First-principles data

formula	space group	method	alloy formation energy referenced to the Fm-3m phases of silver and palladium [meV atom⁻¹]
AgPd3	Pm-3m	EAM (force field)	55.25